First-principles data

DFT-r2SCAN run on Ga3InAs2Sb2 (space group P3m1), (11-20) slab, film thickness 8.6 Å finished: γ_surf = 0.37 J m⁻²
r²SCAN+rVV10 run on Ga2S2Te (space group I41md), (100) surface, 7.2 Å film finished: γ_surf = 0.61 J m⁻²